First-principles data

We ran vdW-DF2 on ordered Cd0.75Zn0.25Se0.5Te0.5 (P3m1) and found that its lowest zone-centre optic mode frequency (negative when imaginary) is 23.13 1/cm. We ran r²SCAN+D3(BJ)-ATM on Ir1 La6 O12 (R-3) (+2.4% strain along [0001], no Poisson relaxation) and found that its net spin moment is 0.16 μ_B/atom.